DFT results

At the AM05 level, Ba$_2$GeSi (space group Amm2) shows a density of states within about 0.2 eV of the Fermi level of 0.328 states/eV per atom.